Simulation summary

Task: estimate the HLE17 result for NbSi₄C₅ (P3m1, no. 156).
Answer: density of states within about 0.2 eV of the Fermi level 0.302 states/eV per atom

Q: What does r2SCAN0 give for YAl₃Si₂O₁₀ (Pnn2, no. 34)?
A: The calculated smallest direct gap is 7.603 eV.

Task: estimate the HISS+SOC result for Ag2ZnSnS4 (Pc).
Answer: volume 23 Å³ per atom

Q: What does HSEsol+SOC give for Sc2Zr3N4 (P-3m1)?
A: The calculated band gap is 0.0 eV.

Task: estimate the PET-MAD-S 1.6 (machine-learned potential) result for Na₄ZnAs₂ (R-3m, no. 166).
Answer: elastic constant C44 2.42 GPa, Poisson's ratio (Hill average) 0.331, longitudinal speed of sound in a polycrystal 3.578 km/s, transverse speed of sound in a polycrystal 1.798 km/s and elastic Debye temperature 201.6 K

Task: estimate the HISS+SOC result for MgInNO (Pmc2₁, no. 26).
Answer: calculated smallest direct gap 2.627 eV and hole mass (harmonic mean over directions) 1.417 m_e

Task: estimate the r²SCAN result for Cs₃AsS₃ (R3m, no. 160).
Answer: density 3.790 g/cm³, mean distance to the nearest neighbour 2.767 Å, lattice constant a 11.06 Å, lattice constant c 7.073 Å and mean distance from the As site to its 3 nearest neighbours 2.253 Å

Task: estimate the GGA-PBEsol result for InAlSb₂ (P3m1, no. 156) (biaxially strained by +3% in the (11-20) plane).
Answer: volume 33 Å³ per atom